First-principles data

* Sc5PdSn4 in P4/mmm: HSE06 (remark: doubtful: it includes the strain energy of another functional's geometry) E_f -0.66 eV atom⁻¹
* rhombohedral RbOsF₆ in R-3m: PBEsol net spin moment 0.38 μB/atom
* hexagonal W₃Co₂Al₃ in P-62m, -2.4% biaxial strain parallel to (11-20): r2SCAN+SOC volume 14.1 Å3/atom
* RbCuCoTe2 in I-4m2: PBEsol E_f -0.27 eV atom⁻¹
* monoclinic AgZn₂AlSe₄ in Pm: PBEsol ⟨dNN⟩ (Al site, 4-fold coordination) 2.436 angstrom
* Cu5Ir in Cmmm: PBEsol volume 11.9 Å3/atom
* hexagonal vanadium(II) selenide (VSe) in P6₃/mmc, -1.2% biaxial strain parallel to (10-10): PBEsol (remark: not the ground state) DOS near EF (about ±0.2 eV) 0.945 states/eV per atom, mean Fermi velocity ⟨vF⟩ 2.223 10⁵ m/s, spin polarization near EF 38.12 %, maximum local spin moment 1.759 μB, E_strain 1.723 meV/atom, average in-plane normal stress (+ tensile, − compressive) -1.523 GPa
* hexagonal MgAl₂P₂ in P6₃/mmc: r²SCAN stiffness matrix element C44 38.41 GPa, polycrystalline Poisson's ratio ν (Hill average) 0.236, polycrystalline longitudinal sound velocity 7.772 km/s, transverse elastic wave velocity in the polycrystal 4.566 km/s, θD from elastic constants 560.7 K